crystal; symmetry; system; method; computed widest gap near the Fermi level [eV]; computed gap between filled and empty levels [eV]; net spin moment of the cell [μB]; largest spin moment on one atom [μB]
Rb2PdBr4Cl2; I4/mmm; neutral V_Cl, 36-atom cell; ωB97X; 5.953; 5.953; 1; 0.549